Within transition-state theory on rev-vdW-DF2//r2SCAN+rVV10, the reaction O-H* + Ru(tmm)(CO)3 → O-Ru(CO)3(tmm·H)* (Ru(tmm)(CO)3 = tricarbonyl(trimethylenemethane)ruthenium) at a full inhibitor layer of benzoic acid (bound by PhCOOH + OH* → C7H5O2* + H2O; 0.7 per nm²) on methylated amorphous SiO2 (a model of SiOCH), with 2.8 Si-CH3 and 1.4 OH per nm² (1.45 nm² cell, gas at 10 Pa) (remark: not checked against measurements; one patch of a glass that a learned potential made; the slab may have a lower form; with estimated vibrations) is found to have a common logarithm of the forward reaction rate coefficient (per second, from the adsorbed state) at 250 °C of -4.9.